TM gives MgScRh4 [F-43m] a volume per atom of 16 A^3/atom. HISS+SOC predicts that La2CuSi [Amm2] has a calculated energy gap of 0.0 eV. rVV10 predicts that Zr3Te4Se2 [Cm] has a mean density of states in a window of roughly ±0.4 eV centred on EF of 0.305 states/eV per atom, a shear modulus (VRH average) of 18.87 GPa, a Hill-averaged Young's modulus of 46.64 GPa, a highest phonon frequency at q = 0 for the cell used in the calculation of 217.7 cm⁻¹ and a Poisson's ratio (Voigt–Reuss–Hill average) of 0.236. DD-r²SCANH gives MgGa2SiN4 [I-42m] (under 3 GPa) a calculated energy gap of 5.1 eV. DFT (PBEsol) gives Pd2In3 [P-3m1] (-1.2% [0001] uniaxial strain) a volume per atom of 20 A^3/atom. MACE-MPA-0 (machine-learned potential) gives Sc2TiZnC [P4/mmm] a volume per atom of 17 A^3/atom. r²SCANh predicts that Mg4TaNbN6 [Cm] (+2.4% biaxial strain in the (100) plane) has a calculated Eg^dir of 4.030 eV. hybrid DFT (HSE06) gives CrNi4 [I4/m] a B0 of 241 GPa.